{"formula": "uncovered Cu(111) compared with a SiOCH surrogate, methylated amorphous SiO₂ carrying 2.8 Si-bound CH₃ and 1.4 OH per nm²", "case": "initial uptake of dimethylbis(methylcyclopentadienyl)hafnium with no inhibitor, precursor pressure at the surface 10 Pa", "xc": "transition-state theory on r²SCAN+rVV10 (no better than guessing on published processes)", "remark": "this method missed its lab check on sticking probabilities; first steps on ideal surfaces, not a film's selectivity; one patch of a glass that a learned potential made; the limits are for a further step that takes 1 s or no time; the slab may have a lower form; this approach missed its lab check on selectivity; uptake on Cu(111) may be too high", "lower limit of the common logarithm of the Cu(111)-to-SiOCH uptake-rate ratio at 150 °C": -2.1, "lower limit of the common logarithm of the Cu(111)-to-SiOCH uptake-rate ratio at 250 °C": -1.3, "lower limit of the common logarithm of the Cu(111)-to-SiOCH uptake-rate ratio at 350 °C": -0.8, "upper bound of log_10(r_Cu(111)/r_SiOCH), r = uptake rate, at 150 °C": 2.5, "upper bound of log_10(r_Cu(111)/r_SiOCH), r = uptake rate, at 250 °C": 1.1, "upper bound of log_10(r_Cu(111)/r_SiOCH), r = uptake rate, at 350 °C": 1.0}